[rVV10] monoclinic C18H12N2Te2 (space group #5): mh* (harmonic average over directions) = 2.476 m_0
[AM05] scheelite-type CaSeO4 (remark: doubtful): mh* (harmonic average over directions) = 5.504 m_0
[r²SCAN+D3(BJ)] AuCoCl3 (space group Cmc21), on the lattice of AgCoCl3: mh* (harmonic average over directions) = 3.612 m_0, highest spin magnetic moment among all atomic sites = 2.556 μ_B
[optB88-vdW] spinel CdGa2O4 (space group #227), P = 4 GPa: mh* (harmonic average over directions) = 1.467 m_0
[rev-vdW-DF2] ZrTeBrI (space group R3m): mh* (harmonic average over directions) = 1.149 m_0
[DFT (PBEsol)] triclinic Lu3CuO6 (space group #2), uniaxial strain ε = -1.5% along [010] (remark: doubtful: the gap is so narrow that the bands may be inverted): mh* (harmonic average over directions) = 1.207 m_0
[HLE17] cubic Ne (space group #225) (remark: doubtful: the result may owe much to the strain of another method's geometry): mh* (harmonic average over directions) = 7.566 m_0
[rVV10] monoclinic C26H16Se2 (space group #14): mh* (harmonic average over directions) = 2.781 m_0, G_VRH = 4.12 GPa, VRH-averaged elastic modulus E = 11.36 GPa, polycrystalline Poisson's ratio ν (Hill average) = 0.377
[AK13] ilmenite-type ZnGeO3, [0001], [1-100] shear strain component = +1.5% (remark: doubtful): mh* (harmonic average over directions) = 2.334 m_0
[r²SCAN+rVV10] rhombohedral In4AlP4As (space group #160), under biaxial strain of +2% in the (11-20) plane: mh* (harmonic average over directions) = 0.177 m_0
[mBEEF] KAlSiO4 (space group I-4): mh* (harmonic average over directions) = 2.464 m_0, median energy of optical transitions = 13.92 eV
[revTPSS] orthorhombic Li2HgSnS2Se2 (space group #42): mh* (harmonic average over directions) = 0.463 m_0